With optB86b-vdW on r2SCAN geometries, we obtain for Sb at the Si position in rhodium silicide (RhSi) (Pnma, #62) (rich limits from the elemental reference phases or the onset of spontaneous vacancy formation, neglecting secondary compound phases) (remark: not checked against measurements) a defect formation energy of dissolved Sb, Rh-rich chemical potentials, bulk Sb reference of -0.20 eV and a defect formation energy of dissolved Sb, Si-rich chemical potentials, bulk Sb reference of 1.37 eV.
With B3LYP-D4/C-PCM, we obtain for the first intermediate in the aqueous oxidation of the In-P bond of In(OH)2(H2O)-PH2 (a cluster model of InP) by Br2 (3 further explicit waters, etchant at 1 mol/L, multistep oxidation; at this point: with the bond whole and no new group other than water on the metal after the oxidant has split) an In-P bond distance (bond to the leaving group) of 2.912 Å.
Calculations on the aqueous cleavage of the In-As bond of In(OH)2(H2O)-AsH2 (a cluster model of InAs) by water (1 further explicit water, in pure water, hydrolysis) with LC-ωPBE-D3(BJ)/SMD//B3LYP-D4 (remark: this method missed its lab check; the metal has fewer neighbors than in many solids, so may react far more easily than its film; the metal may hold too few waters; ωB97M-V's barriers on metals are below measured ones) yield an activation free energy at 25 °C (largest rise from the reactants or any earlier minimum) of 87.2 kJ/mol and a log₁₀(k_TST/s⁻¹) per bond (pure H₂O, 25 °C) of -2.5.
Calculations on an In atom (bonded to 5 O; 2.40 Å from the defect) at an O vacancy with one H 3.2 Å away (charge -1; as H on metal; the missing O was bonded to 4 In; the metals nearest to the vacant site are In at 1.8 Å, In at 1.8 Å, In at 2.4 Å, In at 3.8 Å and In at 3.8 Å) in amorphous indium-gallium oxide (3:1 In:Ga) with LAK on r2SCAN geometries (remark: such values missed their lab check, which had only other elements; a learned potential made the glass; metals trap two of the electrons, and in HSE06 such forms are almost never as stable as charge +1; the sign means little, as η is near 1) yield a ¹¹⁵In nuclear quadrupole coupling constant (C_Q) of 232 MHz.
With r2SCAN+rVV10, we obtain for the ligand transfer F* + HCOOH → HCOO* + HF, which hands HCOO to a top Hf atom (originally bonded to 6 F) on HfF4(100) facet (1.52 nm^2 surface supercell) (remark: this method missed its lab check on barriers; the product has a lower form) an overall barrier including desorption (largest rise from any state to a later one) of 1.73 eV.
With PBEsol on HSE06 geometries, we obtain for Ta at the Hf position paired with Ba at the Hf position in monoclinic hafnia (P21/c, #14) (charge 0, spin 1/2, about C1 symmetry, nucleus: Hf with 7 O at 2.00 to 2.77 Å, 2.77 Å from the atom with the most spin) (remark: this charge is never the stable one; the isotropic part lacks core polarization) a Hf-177 isotropic HFCC of -11.8 MHz and an axial part (A∥ − A_iso)/2 of the ¹⁷⁷Hf hyperfine tensor of 0.03 MHz.
With PBEsol ΔSCF on r2SCAN+rVV10 geometries, we obtain for a C atom (bonded to H, 2 C and Ir; C-C 1.45 to 1.53 Å, C-Ir 2.17 Å) of intact adsorbed (1,3-cyclohexadiene)(methylcyclopentadienyl)iridium on Ir(111) with a quarter monolayer of O adsorbed at fcc hollows in a (2×2) pattern (adsorption density 0.98 nm⁻²) (remark: not checked against measurements; partly dissociated, with a bond stretched by over 18%; a bond of the surface opens) a core-level C 1s binding-energy shift (relative to C bonded to H, 2 C and Ir in gaseous Ir(MeCp)(chd), 1.44, 1.44 and 2.18 Å from its heavy neighbours, after adding the adsorbate-free surface's work function) of -0.69 eV.
Calculations on Cd at the Ga position paired with Al at the Ga position in hexagonal gallium nitride (charge 0, spin 1/2, about Cs symmetry, nucleus: Ga with 4 N at 1.92 to 1.96 Å, 5.16 Å from the atom with the most spin, mean of 2 alike) with r2SCAN on HSE06 geometries yield a CQ(⁶⁹Ga) of -7.11 MHz and a local spin population from Voronoi analysis of 0.002 electrons.